{"formula": "diffusion of the O interstitial or interstitialcy along the (10-12) twin boundary in WC-type TaN", "xc": "r²SCAN", "remark": "not checked against measurements", "defect formation energy at the boundary minus that of the same defect in bulk TaN [eV]": -3.31}